Compound, Space group, Case, Method, (101̄0) out-of-plane strain [%]
Pb3MgSe2Te2, R3m, +1% biaxial strain in the (10-10) plane, DFT-r2SCAN, -0.861